Calculated properties

Calculations on CoMn₄Te₆ (R3̄) with HSE06 (remark: doubtful) yield a formation energy of -0.5 eV/atom.

Calculations on the (101̄0) surface plane of Mo₃V₃Si₂ (R32) (5.8 Å film) with r²SCAN yield a work function of 4.1 eV.

With LDA, we obtain for ordered Al₀.₇₅In₀.₂₅N (Amm2) (remark: doubtful: it includes the strain energy of another functional's geometry) an energy of mixing from AlN and InN in the P42/mnm structure of 65.46 meV/atom.

With PBEsol, we obtain for a neutral W vacancy (next to 1 Ga and 9 Si) in W2GaSi3 (P4mm) (24-atom cell, from the pure elements) a formation energy of 3.7 eV.

Calculations on a (101) film of Ti2Pd (about 12 Å thick, with Mg for the outermost Ti) with PBEsol yield a mean distance to the nearest neighbour of 2.676 Å, a height between the outermost atoms of 10.96 Å and a distance from a replaced site to the nearest atom of the rest of the film of 2.743 Å.

With PET-OMAD-S (machine-learned potential), we obtain for the (101̄0) surface plane of Al₆Au₃Sr₂ (P6̄2m) (6.9 Å film) a surface energy of 1.0 J/m2.

With rev-vdW-DF2, we obtain for the (110) surface plane of AlMoTaTi (P4mm) (11.5 Å film) a density of states within about 0.2 eV of the Fermi level of 0.778 states/eV per atom.

Calculations on the (112̄0) surface plane of RhMnAs (P6₃mc) (8.1 Å film) with PBEsol yield a work function of 4.7 eV.

Calculations on substitutional Be on the Si site in Ta₂Si (ditantalum silicide) (I4/mcm) (1 in 8) with r2SCAN+SOC yield a density of states within about 0.4 eV of the Fermi level of 0.487 states/eV per atom.

Calculations on NiS₂ (nickel disulphide) (P2₁/c) with rVV10 yield a calculated band gap of 0.0 eV. Experiment gives NiS2 (Pa-3) a band gap of 0.27 eV.

Calculations on AuAgRb₂Cs₂P₂ (C2) with PBEsol (remark: doubtful) yield a mean electronic relative permittivity of 7.058 and a long-wavelength refractive index (mean over directions) of 2.657.

Calculations on layered perovskite SRO214 (I4/mmm) with PBEsol yield a density of states within about 0.4 eV of the Fermi level of 0.456 states/eV per atom.